Crystal & Case & Method & Remark & Bader net atomic charge (NAC) of Zr [e] & Q$_{Bader}$(ligands, total) [e] & Distance the Zr atom is displaced outwards [Å] & Shortest bond distance from the Zr atom to the surface [Å] & Number of bonds still linking the Zr atom to the surface \\
\hline
(100) crystal plane of beta-phase ZrF$_4$, as a surface & top Zr atom (originally bonded to 6 F) carrying 4 CH3 (the surface has 4 F fewer), 1.54 nm² cell & r2SCAN+rVV10 & - & 2.42 & -1.94 & 0.50 & 2.18 & 3 \\
uncovered monoclinic ZrO$_2$ ($\bar{1}$11) & top Zr atom (originally bonded to 6 O) carrying 3 Me2amd (the surface has 3 H on its O atoms; Me2amd = N,N'-dimethylacetamidinate), 1.33 nm² cell & r2SCAN+rVV10 & a state may be metastable; crowded by its periodic images & 2.57 & -1.92 & 1.87 & 1.94 & 3 \\
β-ZrF4(-111) & top Zr atom (originally bonded to 6 F) carrying 2 Br (the surface has 2 F fewer), 1.80 nm² cell & r2SCAN+rVV10 & a state may be metastable & 2.66 & -1.08 & 0.13 & 2.06 & 4 \\